At the PET-MAD-S 1.6 (machine-learned potential) level, Mo<sub>Hf</sub> (3-fold site) in Hf<sub>3</sub>C<sub>2</sub>Si in P6<sub>3</sub>/mmc, #194 (1 of 18 replaced) shows a ΔE<sub>sub</sub> of 0.9 eV.
At the PBEsol level, Hg substituting for Al in Pt2CuAl in P4/mmm (1 in 8) shows a ΔE<sub>sub</sub> of 2.6 eV.
According to vdW-DF, W<sub>Fe</sub> in FeIr<sub>3</sub> in P4/mmm, #123 (1 of 8 replaced) (remark: doubtful: it includes the strain energy of another functional's geometry) has a ΔE<sub>sub</sub> of -1.4 eV.
At the HSE06 level, Zn<sub>Ag</sub> (site 1 of 7) in Au<sub>3</sub>Ag<sub>7</sub>In<sub>2</sub> in P3m1, #156 (1 of 28 replaced) (remark: doubtful: it includes the strain energy of another functional's geometry) shows a ΔE<sub>sub</sub> of -0.1 eV.